Within r²SCAN, an In atom (bonded to 5 O; 3.75 Å from the defect) at interstitial H (charge -1; as H on metal; nearest metals Zn at 1.6 Å, Ga at 1.8 Å, In at 3.0 Å, In at 3.2 Å and Zn at 3.3 Å) in amorphous oxide with a metal composition of In:Ga:Zn = 2:1:1 (remark: not checked against measurements; a learned potential made the glass; usually not the lowest form at this charge; without the cell's charged background, about 0.2 eV higher per unit of positive charge; with the core hole its sign may differ) is found to have an initial-state contribution to the In 1s binding energy shift from the average over In atoms in the defect-free film of 0.56 eV and a change in the atom's initial-state In 1s binding energy on introducing the defect of -0.01 eV.
orthorhombic Sn6Zn3Ca2 (Cmcm, #63) (structure optimized with r2SCAN, axes chosen so that b > a > c) was studied in r²SCAN, where its specific Sharvin conductance, (111) plane equals 0.254 ×10¹⁵ S/m².
a 4-atom W cluster on fluorinated α-Al2O3(0001), with 15.3 bridging F per nm² (lowest form found, unreacted with the surface) was studied in rev-vdW-DF2 (remark: the same calculation in r2SCAN+rVV10 missed its lab check), where its island binding energy per atom with respect to well-separated adatoms (> 0 if bound) equals 4.07 eV, its E_(N−1) + E1 − EN (adsorbed clusters and isolated adatom) equals 5.62 eV, its E_f/atom, referenced to the bulk metal equals 4.51 eV, its E_bind per atom, free-atom reference (positive = stable) equals 4.22 eV and its dissociation energy into adsorbed 2-atom and 2-atom clusters equals 5.94 eV.
A vanadium-on-Ga substitution in rhombohedral indium gallium zinc oxide (R3m, #160) (ordered structure, charge state +2, phonon-carrier scattering neglected, defect concentration 1×10²⁰ cm⁻³, directionally averaged) was studied in HSE06 (partly with r²SCAN force constants) + T-matrix and Boltzmann transport (remark: the same calculation in r2SCAN missed its lab check on dopants that give free carriers; the defect's scattering is probably a little low; the real, disordered material conducts heat much less well), where its 200 K lattice thermal conductivity equals 37.6 W/m-K, its 400 K lattice thermal conductivity equals 16.3 W/m-K and its 600 K lattice thermal conductivity equals 10.5 W/m-K.
Within LDA, polar orthorhombic (Pca21) Hf0.5Zr0.5O2 with Si on 6.25% of the cation sites ((111) film at 0% biaxial strain, one quasi-random Hf15Zr15Si2O64 cell, uniform polarization reversal with the polar and spacer layers swapping roles) (remark: not checked against measurements) is found to have an energy offset of the reversed-polarization state from the starting state, without dopant migration of -2.1 meV per formula unit and a spontaneous polarisation along c, taken as half the switched charge of 45.3 μC/cm2.
Within rev-vdW-DF2//r²SCAN+rVV10, the reaction OH* + BuSH → SBu* + H2O (BuSH = butanethiol) on amorphous Si2N2O with 1.7 NH2, 3.4 OH and 3.4 NH per nm² (1.18 nm² cell) (remark: r2SCAN+rVV10 missed its lab check on barriers; its edge-sharing tetrahedra may be unusually reactive; one patch of a glass that a learned potential made; the slab has a lower form) is found to have a surface reaction barrier starting from the adsorbed state of 1.44 eV and an ETS − E(separated reactants) of 0.77 eV.
heavily indium-doped Si3Ge (P-4m2) with 4.17% silicon-site substitution (1.5×10²¹ cm⁻³) (ordered alloy, periodic array of neutral dopants, site beside 2 Si and 2 Ge, at the undoped r2SCAN lattice, site symmetry mm2, no spin-orbit coupling) was studied in HSE06 on r²SCAN geometries (remark: not checked against measurements; another form is close in energy, and other methods may prefer it), where its energy of the conduction valley at 0.33 of the way from Γ to Z relative to the band edge (undoped host) equals 0.180 eV and its change on doping in the energy of the conduction valley at 0.33 of the way from Γ to Z relative to the band edge equals 0.022 eV.
Within HISS, a substitutional chlorine impurity (Cl_O) in an amorphous oxide of In and Zn in the atomic ratio 5:1 (EF = EC, with ½Cl2 and ½O2 as reference states) (remark: a learned potential made the glass; not checked against measurements; the sites that gave a value needn't be typical; some sites trap no further electrons; some of its traps are shallow in r2SCAN, and may ionise in a larger cell) is found to have a root-mean-square deviation of the formation energy from its site average, charge -1 of 0.73 eV.
Within HSE06, an Au interstitial defect in monoclinic hafnium oxide (charge +2, spin 1/2, about Ci symmetry, nucleus: Hf with 7 O at 2.02 to 2.26 Å and 1 Au at 2.61 Å, 2.61 Å from the atom with the most spin, mean of 2 alike) (remark: hardly checked against measurements for such a metal; this charge is never the stable one; the isotropic part lacks core polarization) is found to have a ¹⁷⁷Hf Fermi contact hyperfine interaction of -8.93 MHz and a ¹⁷⁷Hf anisotropic hyperfine parameter b (A∥ = a + 2b) of -0.59 MHz.
The removal of one surface atom as WF5(g) on initially bare W(110), after adsorbing 28.3 F per nm² (0.85 nm² cell) was studied in r²SCAN+rVV10 (remark: not checked against measurements; a rebuilt layer, which a real surface needn't reach; an upper bound), where its lowest-energy removal cost among the sites examined, any ligands taken off the surface equals 2.06 eV.
Within r²SCAN + Landauer transport, O at the Σ3(111)[1-10] coherent twin boundary in fcc Al (interstitial dopant, areal concentration 2.89×10¹⁸ m⁻²) (remark: this method missed its lab check on pure metals' clean boundaries; the solute hardly binds there; the solute's site lies off the boundary plane; may not be converged) is found to have an impurity-induced excess boundary resistance (resistance × area) of 0.147 fΩ m², an ASR (area-specific resistance) of 0.282 fΩ m², a R̄ of 28.3 % and a Landauer–Büttiker conductance per unit area of 1.002 ×10¹⁵ S/m².
Within r²SCAN, an O atom (bonded to 1 In and 2 Ga; 2.69 Å from the defect) at interstitial H (charge -1; as a hydroxyl; nearest metals Zn at 2.5 Å, In at 2.7 Å, Ga at 2.8 Å, In at 2.8 Å and In at 3.0 Å) in amorphous oxide with a metal composition of In:Ga:Zn = 1:3:2 (remark: such values missed their lab check; a learned potential made the glass; metals trap two of the electrons, and in HSE06 such forms are almost never as stable as charge +1; includes a lasting rearrangement of the glass) is found to have a C_Q(¹⁷O) of 4.18 MHz and an electric field gradient asymmetry parameter of 0.60.
Within rev-vdW-DF2, CH3CCH on the (10-11) surface of ruthenium (remark: this method missed its lab check on binding energies) is found to have a ΔG_ads (harmonic approximation, 200 °C, 10 Pa) of -2.04 eV, a ΔG_ads (harmonic approximation, 300 °C, 10 Pa) of -1.77 eV and a ΔG_ads (harmonic approximation, 400 °C, 10 Pa) of -1.52 eV.
Within ωB97M-V//PBE0-D3(BJ), the gas-phase reaction W(OtBu)6 + NH3 → W(NH2)(OtBu)5 + tBuOH (remark: not checked against measurements) is found to have a reaction enthalpy ΔHr at T = 298 K of 48.5 kJ/mol, a Gibbs energy change on reaction at 298 K and 1 bar of 35 kJ/mol, a Gibbs energy change on reaction at 500 K and 1 bar of 25 kJ/mol and a Gibbs energy change on reaction at 700 K and 1 bar of 14 kJ/mol.
Al at the Σ3 (112)[1-10] symmetric tilt grain boundary in fcc Ir (substituting for Ir, 5.52 solute atoms per nm²) was studied in LAK + Landauer transport (remark: the same calculation in r2SCAN missed its lab check on pure metals' clean boundaries; may not be converged), where its impurity-induced excess boundary resistance (resistance × area) equals 0.206 fΩ m², its ASR (area-specific resistance) equals 0.809 fΩ m², its R̄ equals 61.4 % and its Landauer–Büttiker conductance per unit area equals 0.7591 ×10¹⁵ S/m².
Within scalar-relativistic r²SCAN, the Si–Br pair (neutral atoms, isolated) (lowest electronic state found, unrestricted calculation) is found to have an expectation value of the S² operator with the atoms 0.2 Å apart of 0.75, an expectation value of the S² operator with the atoms 0.25 Å apart of 8.75, an expectation value of the S² operator with the atoms 0.3 Å apart of 8.75, an expectation value of the S² operator with the atoms 0.35 Å apart of 3.76, an expectation value of the S² operator with the atoms 0.4 Å apart of 3.76 and an expectation value of the S² operator with the atoms 0.45 Å apart of 3.76.
Within ωB97M-V//ωB97X-D3(BJ), the gas-phase dissociation MoO2Cl(NEtMe)⁻ → MoOCl(NEtMe) + O⁻ (remark: not checked against measurements; a ground state's spin is unsure) is found to have an E_diss at 0 K of 6.58 eV.
an O vacancy in a stack of amorphous Al2O3 between TiN(001) electrodes (3.5 Å from the electrode's outer plane at interface 2, in the amorphous Al2O3, at a site bonded to 3 Al, 8.6×10¹³ per cm²) was studied in HSE06 (remark: one site in one model), where its shortest Al–Al interatomic distance across the vacancy equals 2.59 Å.
HfO2:Si (6.25 cat%) in the monoclinic P21/c phase (in-plane cell vectors of the polar phase's (001) plane scaled by +1% biaxial strain, own orientation of lowest energy, one special quasi-random Hf30Si2O64 cell) was studied in r²SCAN+rVV10, where its Z*(Si), mean equals 4.10 e, its Z*(Hf), mean equals 5.12 e and its Z*(O), mean equals -2.53 e.
the aqueous oxidation of the Si-H bond of Si(OH)3-H by peracetic acid (3 further explicit waters, etchant at 1 mol/L, an alternative to the lowest path found, multistep oxidation) was studied in LC-ωPBE-D3(BJ)/SMD//B3LYP-D4 (remark: this method missed its lab check), where its ΔG‡(25 °C, largest rise from reactants or any earlier minimum) equals 118.4 kJ/mol.
Within r²SCAN with a full core hole, an O atom (neighbours Ga at 1.82 Å (which has 4 O), Ga at 1.90 Å (5 O), Ga at 1.97 Å (5 O)) in amorphous Ga2O3 (defect-free, quenched sample 3, 1 eV broadening, energy scale calibrated to ZnO's measured peak) (remark: such values missed their lab check; a learned potential made the glass) is found to have an oxygen K-edge XAS onset (0.25 Mb cross-section threshold) of 532.68 eV, a center of gravity of the O K-edge absorption from 528 to 548 eV of 538.91 eV, an energy of the 1st of 3 peaks in the oxygen K-edge X-ray absorption spectrum of 534.9 eV, an energy of the 2nd of 3 peaks in the O K-edge XANES of 538.5 eV and an energy position of peak 3 of 3 in the O K-edge absorption spectrum of 541.5 eV.
the gas-phase dissociation Rh(EtCp)(C2H4)⁻ → Rh(EtCp)⁻ + C2H4 was studied in ωB97M-V//ωB97X-D3(BJ) (remark: not checked against measurements), where its E_diss at 0 K equals 2.25 eV.
the gas-phase ligand exchange MoF6 + SiH2I2 → MoF5I + SiH2FI was studied in ωB97X-D3(BJ), where its r(Mo–F) of the reacting bond in the first reactant equals 1.82 Å, its Mo–F Mayer bond order in the first reactant (reacting bond) equals 0.97, its Hirshfeld atomic charge on molybdenum in reactant 1 equals 1.15 e, its r(Si-I) for the reacting bond of reactant 2 equals 2.41 Å, its Si-I Mayer BO (reacting bond, reactant 2) equals 1.18 and its Hirshfeld charge on Si in the second reactant equals 0.24 e.
V_O–H complex near the a-HfO2/a-In2O3 interface (at a depth of 1.3 Å in amorphous In2O3 from interface 1) was studied in r²SCAN (remark: one site in one model; one charge is only metastable; the glass itself may hold the carrier; the passivant doesn't stay bonded at the defect; its depth differs with its charge; the same calculation in HSE06 missed its lab check), where its ε(+3/+1) − E_VBM, a-In2O3 equals 2.03 eV.